GGA-PBEsol predicts that NiCr2SnO6 (R3) ((11-20)-plane biaxial strain: +1.5%) has a magnetization M of 0.40 μB/atom.